r2SCAN+rVV10 predicts that Bi2Ag2O2SSe in #99 has a formation energy of -0.77 eV per atom.
DFT (PBEsol) predicts that ScPtPdIn in F-43m has a formation energy of -0.92 eV per atom.